| Crystal | Space group | Case | Functional | Remark | Result | measured |
|---|---|---|---|---|---|---|
| In2GaAl3As6 | P31m | - | HSE | - | calculated largest Eg near the Fermi energy 1.714 eV; calculated energy gap between occupied and unoccupied states 1.714 eV | - |
| Cd3Hg2Se4Te | P1 | Zn substituting for Hg (next to 2 Se and 2 Te), 1 in 6 | GGA-PBEsol | - | energy of substitution -0.72 eV | - |
| Ba4As2ClI | P2/m | Br-on-Cl substitution (Br_Cl), 1 in every 4 substituted | HSE12s | - | calculated largest Eg near the Fermi energy 1.713 eV; calculated energy gap between occupied and unoccupied states 1.713 eV | - |
| Y3CuPd3Ga4 | Imm2 | - | r²SCAN | - | mass density 7.475 g/cm3; average nearest-neighbour interatomic distance 2.660 Å; cell parameter a 4.231 Å; lattice constant b 14.14 Å; lattice constant c 6.894 Å; mean interatomic distance between palladium and its 6 nearest neighbouring atoms 2.680 Å | - |
| Fe5GaAl2 | I4/mmm | - | HSEsol | doubtful: the cells may be in different spin or electronic states, so their differences needn't come from the stated change | density of electronic states g(E) within roughly 0.4 eV on either side of the Fermi level 0.369 states/eV per atom; spin polarisation near the Fermi level -37.02 %; largest atomic spin magnetic moment 2.782 μB | - |
| Bi2Sb2S3Te3 | - | neutral Te vacancy (6-fold site) in a sheet, 20-atom cell, from the pure elements | SCAN+rVV10 | - | energy of formation 1.36 eV | - |
| Au3CuSn3 | R-3 | - | HSEsol | - | volume per atom 21.3 Å³/atom | - |
| wurtzite ZnSe | P63mc | Zr substituting for Zn, 1 in 24 | revPBE0 | - | calculated largest Eg near the Fermi energy 2.097 eV; calculated energy gap between occupied and unoccupied states 0.948 eV; largest atomic spin magnetic moment 1.202 μB | undoped ZnSe (wurtzite, P63mc): band gap = 2.8 eV (300 K, direct) |
| Ta4MoSi3C8 | P3m1 | neutral vacant C site (Va_C) (site 4 of 8), supercell of 48 atoms | r²SCAN+SOC | - | density of electronic states g(E) within roughly 0.4 eV on either side of the Fermi level 0.384 states/eV per atom | - |
| ordered GaAs0.8Sb0.2 | I-4m2 | - | HSE | - | calculated band-gap energy 0.92 eV | - |
| Sn4S5 | I4/m | - | GGA-PBEsol | - | density of electronic states g(E) within roughly 0.4 eV on either side of the Fermi level 0.393 states/eV per atom | - |
| L12 Pt3Sn | - | Lu-on-Sn substitution (Lu_Sn), 1 in every 8 substituted | GGA-PBEsol | - | energy of substitution -2.58 eV | - |
| Ga2Ge2O7 | P21/c | In-on-Ge substitution (In_Ge), 1 in every 8 substituted | r²SCAN | - | total spin magnetic moment of the cell 1 μB; largest atomic spin magnetic moment 0.671 μB | - |
| YSc5AlN7 | Cm | neutral vacant Sc site (Va_Sc) (site 2 of 5), supercell of 28 atoms | MS1 | doubtful: the moment doesn't fit the electron count, so bands are partly filled on this k-mesh | total spin magnetic moment of the cell 2.41 μB; largest atomic spin magnetic moment 0.431 μB | - |
| ordered In0.5Ga0.5Te(101) | I4/mcm | film thickness 7.8 Å | HSE | - | ionisation energy 4.49 eV | - |
| FeCo4 | P-6m2 | - | r²SCAN | - | density of electronic states g(E) within roughly 0.4 eV on either side of the Fermi level 0.899 states/eV per atom; spin polarisation near the Fermi level -72.40 %; largest atomic spin magnetic moment 2.651 μB | - |